DFT results

K2Sn(CO3)2 [R-3m]
functional: r²SCANh
volume per atom: 15 Å³/atom

O4TiV [No. 7]
functional: r²SCAN+U
volume per atom: 10 Å³/atom